DFT results

When the mean spectrum of 8 random O atoms in amorphous In-Ga-Zn oxide (In:Ga:Zn = 1:3:2) (defect-free, quenched sample 5, 1 eV broadening, energy scale calibrated to ZnO's measured peak) is calculated with r2SCAN with half a core hole (remark: such values missed their lab check; a learned potential made the glass), the O K-edge absorption onset at a cross section of 0.25 Mb is 532.22 eV, the O K-edge absorption centroid position in the 528–548 eV window is 539.00 eV, the location of the 1st of 2 maxima in the O K-edge absorption cross-section is 534.8 eV and the O K-edge absorption peak energy (2nd of 2 peaks) is 537.4 eV.

When an O atom (neighbours Zn at 1.95 Å (which has 5 O), Zn at 1.98 Å (4 O), Zn at 1.99 Å (4 O), Zn at 2.02 Å (4 O)) in amorphous Ga-Zn-O with Ga:Zn = 1:5 (defect-free, quenched sample 3, 1 eV broadening, energy scale calibrated to ZnO's measured peak) is calculated with LAK with a full core hole on r2SCAN geometries (remark: such values missed their lab check; a learned potential made the glass), the O K-edge absorption onset at a cross section of 0.25 Mb is 531.57 eV, the O K-edge absorption centroid position in the 528–548 eV window is 538.83 eV, the location of the 1st of 5 maxima in the O K-edge absorption cross-section is 533.0 eV, the O K-edge absorption peak energy (2nd of 5 peaks) is 534.5 eV, the hν at O K-edge XAS peak 3 of 5 is 539.5 eV and the O K-edge XANES peak energy (peak 4 of 5) is 542.7 eV.

We ran r2SCAN with half a core hole on an O atom (neighbours Ga at 1.89 Å (which has 4 O), Ga at 1.97 Å (4 O), In at 2.23 Å (6 O), In at 2.43 Å (5 O); 3.97 Å from the defect) at an O vacancy (charge +2; the missing O was bonded to 2 In and 2 Ga; nearest metals Ga at 2.0 Å, Ga at 2.1 Å, In at 2.6 Å, In at 2.7 Å and In at 3.6 Å) in amorphous In-Ga oxide (In:Ga = 3:1) (1 eV broadening, energy scale calibrated to ZnO's measured peak) (remark: such values missed their lab check; a learned potential made the glass) and found that its O K-edge absorption onset at a cross section of 0.25 Mb is 532.52 eV, its O K-edge absorption centroid position in the 528–548 eV window is 538.61 eV, its location of the 1st of 2 maxima in the O K-edge absorption cross-section is 535.5 eV and its O K-edge absorption peak energy (2nd of 2 peaks) is 539.0 eV.

When an O atom (neighbours Ga at 1.85 Å (which has 4 O), Zn at 1.92 Å (4 O), Zn at 2.02 Å (4 O)) in amorphous Ga-Zn-O with Ga:Zn = 1:1 (defect-free, quenched sample 5, 1 eV broadening, energy scale calibrated to ZnO's measured peak) is calculated with r2SCAN with half a core hole (remark: such values missed their lab check; a learned potential made the glass), the O K-edge absorption onset at a cross section of 0.25 Mb is 532.27 eV, the O K-edge absorption centroid position in the 528–548 eV window is 539.06 eV, the location of the 1st of 3 maxima in the O K-edge absorption cross-section is 534.4 eV, the O K-edge absorption peak energy (2nd of 3 peaks) is 538.2 eV and the hν at O K-edge XAS peak 3 of 3 is 545.0 eV.

When an O atom (neighbours In at 2.07 Å (which has 6 O), In at 2.08 Å (6 O), In at 2.11 Å (6 O)) in amorphous In-Ga oxide (In:Ga = 1:1) (defect-free, quenched sample 7, 1 eV broadening, energy scale calibrated to ZnO's measured peak) is calculated with LAK with a full core hole on r2SCAN geometries (remark: such values missed their lab check; a learned potential made the glass), the O K-edge absorption onset at a cross section of 0.25 Mb is 531.36 eV, the O K-edge absorption centroid position in the 528–548 eV window is 538.33 eV, the location of the 1st of 2 maxima in the O K-edge absorption cross-section is 533.0 eV and the O K-edge absorption peak energy (2nd of 2 peaks) is 537.4 eV.

We ran r2SCAN with a full core hole on an O atom (neighbours In at 2.15 Å (which has 6 O), In at 2.20 Å (5 O), In at 2.25 Å (6 O), In at 2.28 Å (6 O)) in a-In2O3 (defect-free, quenched sample 6, 1 eV broadening, energy scale calibrated to ZnO's measured peak) (remark: such values missed their lab check; a learned potential made the glass) and found that its O K-edge absorption onset at a cross section of 0.25 Mb is 531.52 eV, its O K-edge absorption centroid position in the 528–548 eV window is 538.16 eV, its location of the 1st of 4 maxima in the O K-edge absorption cross-section is 533.0 eV, its O K-edge absorption peak energy (2nd of 4 peaks) is 536.6 eV, its hν at O K-edge XAS peak 3 of 4 is 540.2 eV and its O K-edge XANES peak energy (peak 4 of 4) is 543.8 eV.

We ran r2SCAN with a full core hole on an O atom (of a hydroxyl; neighbours Ga at 1.97 Å (which has 4 O), In at 2.16 Å (5 O), Zn at 2.35 Å (5 O); H at 0.994 Å; 0.99 Å from the defect) at interstitial H (charge +1; as a hydroxyl; nearest metals Ga at 2.3 Å, In at 2.5 Å, Ga at 2.8 Å, In at 2.9 Å and Zn at 3.0 Å) in a-In–Ga–Zn–O with cation ratio In:Ga:Zn = 5:1:3 (1 eV broadening, energy scale calibrated to ZnO's measured peak) (remark: such values missed their lab check; a learned potential made the glass; includes a lasting rearrangement of the glass) and found that its O K-edge absorption onset at a cross section of 0.25 Mb is 533.79 eV, its O K-edge absorption centroid position in the 528–548 eV window is 539.37 eV, its location of the 1st of 2 maxima in the O K-edge absorption cross-section is 536.9 eV and its O K-edge absorption peak energy (2nd of 2 peaks) is 539.6 eV.

When an O atom (of a hydroxyl; neighbours In at 2.15 Å (which has 5 O), In at 2.19 Å (6 O); H at 0.972 Å; 0.97 Å from the defect) at interstitial H (charge +1; as a hydroxyl; nearest metals Zn at 2.6 Å, In at 2.6 Å, In at 2.7 Å, Ga at 3.4 Å and Ga at 3.4 Å) in a-InGaZnO4 (cooling rate 270 K/ps) (1 eV broadening, energy scale calibrated to ZnO's measured peak) is calculated with r2SCAN with a full core hole (remark: such values missed their lab check; a learned potential made the glass), the O K-edge absorption onset at a cross section of 0.25 Mb is 533.48 eV, the O K-edge absorption centroid position in the 528–548 eV window is 538.96 eV, the location of the 1st of 2 maxima in the O K-edge absorption cross-section is 535.8 eV and the O K-edge absorption peak energy (2nd of 2 peaks) is 537.8 eV.

We ran r2SCAN with a full core hole on an O atom (neighbours Zn at 1.90 Å (which has 5 O), Zn at 1.99 Å (5 O), In at 2.12 Å (6 O), In at 2.27 Å (5 O)) in amorphous In-Zn-O with In:Zn = 1:2 (defect-free, quenched sample 7, 1 eV broadening, energy scale calibrated to ZnO's measured peak) (remark: such values missed their lab check; a learned potential made the glass) and found that its O K-edge absorption onset at a cross section of 0.25 Mb is 532.13 eV, its O K-edge absorption centroid position in the 528–548 eV window is 538.69 eV, its location of the 1st of 4 maxima in the O K-edge absorption cross-section is 535.2 eV, its O K-edge absorption peak energy (2nd of 4 peaks) is 536.6 eV, its hν at O K-edge XAS peak 3 of 4 is 542.7 eV and its O K-edge XANES peak energy (peak 4 of 4) is 547.2 eV.

We ran LAK with a full core hole on r2SCAN geometries on the mean spectrum of 8 random O atoms in amorphous In-Ga-Zn oxide (In:Ga:Zn = 1:4:1) (defect-free, quenched sample 1, 1 eV broadening, energy scale calibrated to ZnO's measured peak) (remark: such values missed their lab check; a learned potential made the glass) and found that its O K-edge absorption onset at a cross section of 0.25 Mb is 532.63 eV, its O K-edge absorption centroid position in the 528–548 eV window is 538.59 eV and its O K-edge XAS peak position (only peak) is 534.9 eV.

We ran r2SCAN with a full core hole on an O atom (neighbours Ga at 1.81 Å (which has 4 O), Ga at 1.85 Å (4 O), Ga at 1.91 Å (4 O)) in amorphous In-Ga-O with In:Ga = 1:2 (defect-free, quenched sample 7, 1 eV broadening, energy scale calibrated to ZnO's measured peak) (remark: such values missed their lab check; a learned potential made the glass) and found that its O K-edge absorption onset at a cross section of 0.25 Mb is 533.04 eV, its O K-edge absorption centroid position in the 528–548 eV window is 539.04 eV, its location of the 1st of 3 maxima in the O K-edge absorption cross-section is 534.6 eV, its O K-edge absorption peak energy (2nd of 3 peaks) is 537.9 eV and its hν at O K-edge XAS peak 3 of 3 is 546.7 eV.

We ran r2SCAN with half a core hole on an O atom (neighbours Zn at 2.02 Å (which has 5 O), In at 2.14 Å (6 O), In at 2.24 Å (5 O), In at 2.29 Å (5 O)) in amorphous In-Zn oxide (In:Zn = 5:1) (defect-free, quenched sample 4, 1 eV broadening, energy scale calibrated to ZnO's measured peak) (remark: such values missed their lab check; a learned potential made the glass) and found that its O K-edge absorption onset at a cross section of 0.25 Mb is 531.46 eV, its O K-edge absorption centroid position in the 528–548 eV window is 538.18 eV, its location of the 1st of 3 maxima in the O K-edge absorption cross-section is 533.5 eV, its O K-edge absorption peak energy (2nd of 3 peaks) is 537.4 eV and its hν at O K-edge XAS peak 3 of 3 is 541.5 eV.